Computed values

Crystal & Space group & Theory & Formation energy [eV per atom] \\
\hline
AlSe & Fm-3m & r²SCAN & -0.44 \\